Computed values

Zn2Ge3O8 in P4332, No. 212 by r²SCAN -> vibrational frequency with the highest IR intensity 539 cm-1, band strength A of the most intense IR absorption 2400 km/mol, ΣI_IR 8381 km/mol, highest polar LO phonon frequency 778 cm-1
Zr2O(PO4)2 in Cmce, No. 64 by r²SCAN -> mean on-site interatomic force constant (IFC) for Zr 382 N/m, mean on-site interatomic force constant (IFC) for P 1023 N/m, mean on-site interatomic force constant (IFC) for O 342 N/m
ordered SrTe0.75Se0.25 in P2/c, No. 13 by r²SCAN+rVV10 -> vibrational Helmholtz free energy at 50 K 18 meV/atom, vibrational Helmholtz free energy at 100 K 11 meV/atom, vibrational Helmholtz free energy at 200 K -18 meV/atom, vibrational Helmholtz free energy at 298 K -58 meV/atom, vibrational Helmholtz free energy at 600 K -226 meV/atom, vibrational Helmholtz free energy at 1000 K -510 meV/atom
Co2FeGeO6 in R3, No. 146 by r²SCAN+U (remark: without LO-TO splitting) -> highest phonon wavenumber at q = 0 (without LO–TO splitting) 712 cm-1